Simulation summary

We ran PBE+D4 on the (110) BaCl$_{2}$F$_{2}$Sr surface [Imma, No. 74] (film thickness 4.3 Å) (remark: doubtful: it includes the strain energy of another functional's geometry) and found that its surface energy is 0.4 J/m2.

When the (11-20) surface of Zn2SeTe [P3m1] (4.1 Å film) is calculated with PW91 (remark: doubtful: it includes the strain energy of another functional's geometry), the surface energy is 0.2 J/m2.

We ran PBE on the (11-20) surface of HgZnTe2 [R3m] (6.8 Å film) and found that its surface energy is 0.2 J/m2.

When the (110) cubic CdTe surface (film thickness 9.3 Å) is calculated with RPBE (remark: doubtful: it includes the strain energy of another functional's geometry), the surface energy is 0.1 J/m2.

When the (110) surface of RuAl2 [I4/mmm] (17.7 Å film) is calculated with PBE (remark: doubtful: it includes the strain energy of another functional's geometry), the surface energy is 1.7 J/m2.

We ran EAM (force field) on the (11$\bar{2}$0) AgAl$_{3}$ surface [P$\bar{6}$m2, No. 187] (film thickness 13.0 Å) and found that its surface energy is 1.1 J/m2.

We ran EAM (force field) on the (101) surface of AgAu [P4/mmm] (9.4 Å film) and found that its surface energy is 0.9 J/m2.

We ran SCAN on the (100) As$_{2}$In$_{3}$Sb surface [I$\bar{4}$m2, No. 119] (film thickness 8.8 Å) (remark: doubtful: it includes the strain energy of another functional's geometry) and found that its surface energy is 0.5 J/m2.